crystal; symmetry; case; theory; remark; result
wadsleyite (Mg2SiO4); Imma; Ni substituting for Si, 1 in 4; PBEsol; -; "total spin magnetic moment of the cell 4 μ_B; max. atomic spin moment ms 1.952 μ_B"
hexagonal Mn4AlC2As; P-6m2; -; HSE06; -; magnetization M 1.27 μ_B/atom
tetragonal Ta3Nb4Mn(110) slab; P4/mmm; t_film = 4.5 Å; HSE06; -; "spin polarization around the Fermi energy 0.90 %; max. atomic spin moment ms 3.944 μ_B"
orthorhombic TaTe5; Cmcm; neutral Ta-on-Te antisite (Ta_Te) (2-fold site), in the tantalum-rich limit, using a cell of 36 atoms; TM; doubtful: it includes the strain energy of another functional's geometry; formation energy 1.60 eV
orthorhombic Ta4W3Mo; Pmmm; neutral missing W atom (V_W) (site 2 of 2), 32-atom simulation cell, with respect to the elemental phases; PBEsol; -; formation energy 3.40 eV
MgHg2Te3; Imm2; -; HSE06; doubtful: two programs disagree under PBEsol; computed band gap 0.94 eV
monoclinic CuRuBr6; C2/m; two-dimensional crystal, 2 layers thick; mBEEF; -; magnetization M 0.38 μ_B/atom
rhombohedral LaYBi2; R-3m; -; PBEsol; -; Debye temperature ΘD from the average sound velocity 198.1 K
monoclinic Pd5Se(010) slab; C2/m; t_film = 4.3 Å; r2SCAN; -; "mean nearest-neighbour distance 2.505 Å; film thickness (nucleus to nucleus) 2.340 Å; shortest interatomic distance 2.460 Å"
MnFeNi6; P4/mmm; neutral Ni vacancy (next to 2 Fe, 2 Mn and 8 Ni), 32-atom cell; PBEsol; -; "average outward displacement of the defect's nearest neighbors -0.024 Å; largest displacement magnitude among host-lattice atoms 0.082 Å"
rhombohedral In3GaO6; R-3; Sn replacing Ga (Sn_Ga) (site 1 of 2), substitution level 1/4; PBEsol; doubtful; substitution energy 1.22 eV
Zr3TiTe8; C2/m; neutral Zr vacancy (site 1 of 2), 24-atom cell; rVV10; -; average DOS within approximately ±0.4 eV of the Fermi level 0.591 states/eV per atom
monoclinic GeSi11C2; Cm; B replacing C (B_C) (site 1 of 2), substitution level 1/6; HISS; -; average DOS within approximately ±0.4 eV of the Fermi level 0.068 states/eV per atom
monoclinic YAgW2O8; C2/m; neutral missing W atom (V_W) (4-fold site), 24-atom simulation cell, with respect to the elemental phases; optPBE-vdW; doubtful: it includes the strain energy of another functional's geometry; formation energy 15.96 eV
monoclinic Ba3In2P4; C2/m; -; SevenNet-0 (machine-learned potential); -; formation energy per atom -0.82 eV atom⁻¹
orthorhombic Ca2AgZn3Sn4; C222; Bi replacing Sn (Bi_Sn) (site 3 of 3), substitution level 1/12; HSE06; doubtful: it includes the strain energy of another functional's geometry; substitution energy 0.07 eV